DFT results

When orthorhombic HfMoRe intermetallic in No. 74 is calculated with r2SCAN meta-GGA, the heat of formation is -0.31 eV/atom.